Calculated properties

* amorphous InGaZnO4 (cooled at 270 K/ps), O atom (bonded to 2 In and 1 Ga; 1.85 Å from the defect) at an O vacancy holding two H (charge +2; as one H on metal and a hydroxyl; the missing O was bonded to 2 Ga and 1 Zn; nearest metals Ga at 1.8 Å, Zn at 1.9 Å, Ga at 2.4 Å, In at 2.8 Å and Zn at 3.6 Å): DFT-r2SCAN (remark: such values missed their lab check; a learned potential made the glass; includes a lasting rearrangement of the glass; the sign means little, as η is near 1) ¹⁷O quadrupole coupling constant (C_Q) 2.45 MHz, η (EFG) 0.98